Calculations on the band of the Ge-H stretch of GeH bonded to three Si (one mode per cell) at the reacting site after the step Si-H* + MoO2Cl2 → Si-MoO2Cl* + HCl on H-saturated Si0.5Ge0.5(100)-(2×1) with one H per dimerized surface atom (cell area 1.2 nm²) with r2SCAN+rVV10 (remark: one random arrangement of the alloy; the product may have lower forms) yield a harm. freq. of 2087 cm⁻¹, a band position with Morse anharmonic correction of 2007 cm⁻¹ and a harmonic freq. (deuterated, H → D) of 1486 cm⁻¹.